Computed values

r²SCAN gives the hcp Ru(0001) / 4 atomic planes of Mo2N (fcc metal with ordered N in half of its octahedral holes)(001) / hcp Ru(0001) junction (listed from the bottom up, matched at 17:6:17 surface cells, strained by up to 2.3%, each crystal's close-packed rows turned from the last one's by 4° then 4°) (remark: this method missed its lab check; an idealized interface) an adhesion energy between the Mo2N and the upper Ru of 3.49 J m⁻².
r²SCAN predicts that an N-terminated rock-salt TiN(111) barrier layer of 11 atomic planes between fcc Cu(111) leads (listed from the bottom up, matched at 13:9:13 surface cells, strained by up to 1%, each crystal's close-packed rows turned from the last one's by 14° then 14°, the two leads aligned) (remark: this method missed its lab check; an idealized interface) has an adhesion energy between the TiN and the upper Cu of 1.85 J m⁻².
r2SCAN+rVV10 predicts that the coincidence interface of Cu(111) with Al-terminated α-Al2O3(0001) (matched at 13:4 surface cells, rotated by 13.9°, Al2O3 strained by -4.2% and -4.2%) (remark: the same calculation in r2SCAN missed its lab check; an idealized interface; the partner is strained, as a thick film wouldn't be) has a W_adh of 1.50 J m⁻² and a W_sep (each side retains its interfacial atoms) of 2.16 J m⁻².
r²SCAN gives the coincidence interface of tetragonal WSi2(110) with Ta-terminated WC-type TaN(0001) (matched at 4:9 surface cells, rotated by 0.2°, TaN strained by 3.1% and 2.3%) (remark: this method missed its lab check; an idealized interface) a W_adh of 4.76 J m⁻².
r²SCAN gives the bcc Mo/C49 HfSi2 interface with Mo(110) ∥ HfSi2(001) as the contact planes (listed from the bottom up, matched at 12:3 surface cells, strained by up to 2.9%, each crystal's close-packed rows turned from the last one's by 17°) (remark: this method missed its lab check; an idealized interface) a work of adhesion between lower Mo and upper HfSi2 of 3.63 J m⁻².
RPBE gives the hcp Ru(0001) / Zr-terminated CuAl2-type Zr2Si(110) junction (listed from the bottom up, matched at 4:1 surface cells, strained by up to 1%, each crystal's close-packed rows turned from the last one's by 27°) (remark: the same calculation in r2SCAN missed its lab check; an idealized interface) a work of adhesion between lower Ru and upper Zr2Si of 3.55 J m⁻².
r²SCAN predicts that the N-terminated rock-salt TiN(111) / hcp Ru(0001) junction (listed from the bottom up, matched at 7:9 surface cells, strained by up to 1.2%, each crystal's close-packed rows turned from the last one's by 19°) (remark: this method missed its lab check; an idealized interface; it has moments that may be an artifact) has a work of adhesion per unit area for ruthenium atop TiN of 2.58 J m⁻².
vdW-DF-cx gives the MnP-type NiSi(010) / one sheet of h-BN / MnP-type NiSi(010) junction (listed from the bottom up, matched at 3:16:3 surface cells, strained by up to 2%, each crystal's close-packed rows turned from the last one's by 10° then 10°, taking the sheet's zigzag rows) (remark: the same calculation in r2SCAN missed its lab check; an idealized interface; a layer is distorted or partly rebuilt; a lower structure may exist) a work of adhesion (between the h-BN and the upper NiSi) of 0.51 J/m².
RPBE predicts that the coincidence interface of NiAl(110) with Ru(0001) (matched at 8:15 surface cells, rotated by 30°, Ru strained by -0.2% and -2.2%) (remark: the same calculation in r2SCAN missed its lab check; an idealized interface) has a W_adh of 3.09 J m⁻².
RPBE predicts that the B20 CoSi(001) / 4 atomic planes of bcc Ta(110) / B20 CoSi(001) junction (listed from the bottom up, matched at 5:12:5 surface cells, strained by up to 3.2%, each crystal's close-packed rows turned from the last one's by 8° then 8°) (remark: the same calculation in r2SCAN missed its lab check; an idealized interface) has a work of adhesion of the interface between Ta and the upper CoSi of 3.40 J m⁻².
RPBE gives the hcp Ru(0001) / 4 atomic planes of hcp Ti(0001) / fcc Rh(111) junction (listed from the bottom up, matched at 16:13:16 surface cells, strained by up to 1.2%, each crystal's close-packed rows turned from the last one's by 14° then 14°) (remark: the same calculation in r2SCAN missed its lab check; an idealized interface) a work of adhesion (between the lower Ru and the Ti) of 4.33 J/m² and a Dupré work of adhesion of the Ti/upper Rh interface of 4.69 J m⁻².
rev-vdW-DF2 gives the fcc Cu(111) / one sheet of h-BN / fcc Cu(111) junction (listed from the bottom up, strained by up to 0.3%, close-packed rows parallel, the two leads twinned, taking the sheet's zigzag rows) (remark: the same calculation in r2SCAN missed its lab check; an idealized interface) a work of adhesion (between the h-BN and the upper Cu) of 0.46 J/m².
r²SCAN gives the bcc Mo(001) / fcc Rh(001) junction (listed from the bottom up, matched at 10:13 surface cells, strained by up to 1.4%, each crystal's close-packed rows turned from the last one's by 15°) (remark: this method missed its lab check; an idealized interface; it has moments that may be an artifact) a work of adhesion between bottom Mo and top Rh of 4.85 J m⁻².
r²SCAN gives the MnP-type NiSi(010) / 7 atomic planes of N-terminated rock-salt TiN(111) / bcc Mo(110) junction (listed from the bottom up, matched at 5:19:20 surface cells, strained by up to 3%, close-packed rows parallel) (remark: this method missed its lab check; an idealized interface; a lower structure may exist) a work of adhesion (between the lower NiSi and the TiN) of 2.55 J/m² and an adhesion energy between the TiN and the upper Mo of 4.80 J m⁻².
RPBE predicts that the bcc V(110) / fcc Rh(111) junction (listed from the bottom up, strained by up to 2.5%, close-packed rows parallel) (remark: the same calculation in r2SCAN missed its lab check; an idealized interface) has a work of adhesion between bottom V and top Rh of 5.01 J m⁻².
r²SCAN gives the bcc Mo(110) / Ti-terminated C49 TiSi2(010) junction (listed from the bottom up, matched at 9:5 surface cells, strained by up to 1.5%, close-packed rows parallel) (remark: this method missed its lab check; an idealized interface) a work of adhesion between lower Mo and upper TiSi2 of 3.90 J m⁻².
r2SCAN+rVV10 predicts that the coincidence interface of Si-terminated NiSi2(111) with N-terminated TiN(111) (matched at 7:12 surface cells, rotated by 10.9°, TiN strained by -2.8% and -2.8%) (remark: the same calculation in r2SCAN missed its lab check; an idealized interface; a lower structure may exist; the parted face is only metastable) has a W_adh of 2.80 J m⁻² and a W_sep (each side retains its interfacial atoms) of 3.22 J m⁻².
RPBE gives the hcp Ru(0001) / Y-terminated C15 Al2Y(111) junction (listed from the bottom up, matched at 4:1 surface cells, strained by up to 1.3%, close-packed rows parallel) (remark: the same calculation in r2SCAN missed its lab check; an idealized interface) a work of adhesion between lower Ru and upper Al2Y of 3.46 J m⁻².
PBEsol gives the two-terminal structure with fcc Rh(111) leads joined by a bcc W(110) film of 2 atomic layers (listed from the bottom up, matched at 6:5:6 surface cells, strained by up to 2.6%, each crystal's close-packed rows turned from the last one's by 19° then 19°, the two leads aligned) (remark: the same calculation in r2SCAN missed its lab check; an idealized interface) a Dupré work of adhesion of the W/upper Rh interface of 5.39 J m⁻².
r²SCAN gives the hcp Ru(0001) / 7 atomic planes of N-terminated rock-salt TiN(111) / fcc Rh(111) junction (listed from the bottom up, matched at 9:7:9 surface cells, strained by up to 1.4%, each crystal's close-packed rows turned from the last one's by 19° then 19°) (remark: this method missed its lab check; an idealized interface; it has moments that may be an artifact) a work of adhesion of the interface between the lower Ru and the TiN layer of 2.55 J m⁻² and an adhesion energy between the TiN and the upper Rh of 2.03 J m⁻².
r²SCAN gives the coincidence interface of B20 CoSi(001) with O-terminated α-quartz SiO2(0001) (matched at 8:7 surface cells, rotated by 0°, SiO2 strained by 2.9% and 1.8%) (remark: this method missed its lab check; an idealized interface; a lower structure may exist; the partner has distorted; the bare oxygen-rich face may have a lower form; the interface was relaxed in a higher electronic state; its electronic or magnetic state is unsure) a W_adh of 4.32 J m⁻² and a W_sep (each side retains its interfacial atoms) of 4.88 J m⁻².
rev-vdW-DF2 gives the bcc Mo(110) / one sheet of graphene / hcp Ru(0001) junction (listed from the bottom up, matched at 17:24:18 surface cells, strained by up to 2.6%, each crystal's close-packed rows turned from the last one's by 5° then 29°, taking the sheet's zigzag rows) (remark: the same calculation in r2SCAN missed its lab check; an idealized interface; a layer is distorted or partly rebuilt) a work of adhesion (between the lower Mo and the graphene) of 1.34 J/m² and a work of adhesion (between the graphene and the upper Ru) of 1.10 J/m².
PBEsol gives the bcc Mo(110) / 4 atomic planes of CsCl-type RuAl(110) / bcc Mo(110) junction (listed from the bottom up, matched at 4:2:4 surface cells, strained by up to 2.8%, close-packed rows parallel) (remark: the same calculation in r2SCAN missed its lab check; an idealized interface) an adhesion energy between the RuAl and the upper Mo of 5.77 J m⁻².
RPBE gives a rock-salt TaN(001) barrier layer of 4 atomic planes between fcc Rh(111) leads (listed from the bottom up, matched at 15:10:15 surface cells, strained by up to 2.2%, each crystal's close-packed rows turned from the last one's by 4° then 4°, the two leads twinned) (remark: the same calculation in r2SCAN missed its lab check; an idealized interface) an adhesion energy between the TaN and the upper Rh of 3.19 J m⁻².